compound; space group; theory; volume [Å³ per atom]
LuIrSi3; I4mm; DFT-PBEsol; 16.4